compound	case	theory	remark	slab E_HOMO (vacuum level = 0) [eV]	conduction band minimum of the slab relative to vacuum [eV]
amorphous SiO2 surface bearing 4.1 OH groups per nm²	inhibitor layer of benzotriazole (bound by benzotriazole + OH* → C6H4N3* + H2O), 1.45 nm² cell, 0.7 molecules per nm²	r²SCAN+rVV10	one patch of a glass that a learned potential made; the slab has a lower form	-6.42	-2.98